Sr₂Rb₂Cl₃I₃ in #47
functional: rev-vdW-DF2
minimum optical phonon frequency ω_min at the Γ point (imaginary modes negative): -42.66 cm^-1

Pb₄Sb₂S₅Te₂ in #166
functional: vdW-DF-cx
remark: doubtful: it includes the strain energy of another functional's geometry
ΔE_f: -0.48 eV per atom